{"compound": "Ti2Ni2AlBi", "space_group": "I-42d", "method": "r2SCAN", "remark": "doubtful", "hole eff. mass (directional harmonic avg.) [m₀]": 1.578}
{"compound": "Rb2LiAlF6", "space_group": "P-3m1", "method": "r2SCAN+SOC", "remark": "doubtful", "hole eff. mass (directional harmonic avg.) [m₀]": 7.515}
{"compound": "Tl5F3Br2", "space_group": "C2/m", "method": "r2SCAN", "hole eff. mass (directional harmonic avg.) [m₀]": 0.859, "Hill shear modulus [GPa]": 3.37, "Young's modulus (Voigt–Reuss–Hill average) [GPa]": 9.18, "isotropic Poisson ratio (VRH)": 0.360, "vL (polycrystal) [km/s]": 1.466}
{"compound": "ordered Si0.75Ge0.25C", "space_group": "Amm2", "method": "N12", "hole eff. mass (directional harmonic avg.) [m₀]": 0.828, "ΔH_mix relative to SiC (P42/mnm) and GeC (P42/mnm) [meV atom⁻¹]": 12.50}